Compound, Space group, Case, Theory, Remark, Result
NbN, "P-6m2, No. 187", "vacancy-mediated antimony diffusion, on N's site, paired with a vacancy of N", PBEsol on r²SCAN geometries, not checked against measurements; a structure wasn't relaxed in its final electronic state; activation energies built on it missed their lab check, migration barrier (within the (001) plane) 3.97 eV; upper bound on the migration barrier (in all three dimensions) 5.07 eV; top of the highest hop in which the guest moves (above the lowest guest-vacancy pair) 3.97 eV
Os, "P63/mmc, No. 194", "vacancy-mediated scandium diffusion, on Os's site, paired with a vacancy of Os", PBEsol on r²SCAN geometries, not checked against measurements, migration barrier (within the (001) plane) 3.18 eV; upper bound on the migration barrier (in all three dimensions) 3.29 eV; top of the highest hop in which the guest moves (above the lowest guest-vacancy pair) 1.11 eV; solute-vacancy binding energy (positive if they attract) 0.38 eV
MoC, P-6m2, Zn migration by the interstitial mechanism, PBEsol on r²SCAN geometries, not checked against measurements, migration barrier (within the (001) plane) 1.89 eV; upper bound on the migration barrier (in all three dimensions) 5.03 eV; solution energy at the highest saddle (against bulk Zn) 8.51 eV
diffusion of the pair of substitutional Mg and a vacancy on Si sites in bulk C11b WSi2, -, -, DFT-PBEsol, not checked against measurements, migration barrier 0.82 eV
F interstitial diffusion within the plane of the Σ3 (112)[1-10] symmetric tilt GB in CsCl-type IrAl, -, -, DFT-PBEsol, not checked against measurements, "migration barrier (along [1-10]) 1.56 eV; migration barrier (along [11-1]) 1.93 eV; migration barrier in the easiest direction minus the bulk's 1.17 eV; migration barrier in the easiest direction minus the bulk's, plus the segregation energy -0.87 eV"
Nb2N, "P-31m, No. 162", interstitial tungsten (W_{i}) diffusion, optB86b-vdW on r²SCAN geometries, not checked against measurements; a lower path may be missing, migration barrier (within the (001) plane) 2.10 eV; upper bound on the migration barrier (in all three dimensions) 2.27 eV
Ni2Si, "Pnma, No. 62", "vacancy-mediated rhodium diffusion, on Ni's site, paired with a vacancy of Ni, axes b < a < c", DFT (r2SCAN), not checked against measurements; activation energies built on it missed their lab check, migration barrier (along [010]) 1.29 eV; upper bound on the migration barrier (within the (100) plane) 1.89 eV; upper bound on the migration barrier (in all three dimensions) 2.13 eV; top of the highest hop in which the guest moves (above the lowest guest-vacancy pair) 1.21 eV
Ni, -, "vacancy-mediated vanadium diffusion on the nickel sublattice, path: the lowest for long-range travel", RPBE, -, migration barrier 1.01 eV
diffusion of the O vacancy along the (100) twin boundary in monoclinic ZrO2, -, charge 0, DD-PBE0, "the same calculation in r2SCAN missed its lab check; a carrier is delocalized, so it depends on the cell's size", migration barrier (along [010]) 3.30 eV
α-Ti, P63/mmc, "He migration by the interstitial mechanism, path: the lowest for long-range travel", RPBE, -, migration barrier 0.31 eV
diffusion of the interstitial H along the Σ19 (331)[1-10] symmetric tilt grain boundary in diamond-cubic Si, -, charge 0, hybrid DFT (HSE06), "not checked against measurements; a filled level lies in the conduction band, so the defect's own charge may not be the cell's", "migration barrier (along [1-10]) 0.54 eV; migration barrier in the easiest direction minus the bulk's 0.14 eV; migration barrier in the easiest direction minus the bulk's, plus the segregation energy -0.32 eV"
diffusion of the pair of substitutional C and a vacancy on Si sites along the coincidence interface of C54 TiSi2(001) with Si-terminated 3C-SiC(111), -, "matched at 3:7 surface cells, rotated by 10.7°, SiC strained by 1.6% and 1%, with a the shortest axis and c the longest", RPBE, the same calculation in r2SCAN missed its lab check; an idealized interface, "migration barrier (along [110]) 2.05 eV; migration barrier (in the plane, perpendicular to [110]) 2.05 eV; migration barrier in the easiest direction minus the bulk's 0.94 eV; migration barrier in the easiest direction minus the bulk's, plus the segregation energy -2.01 eV"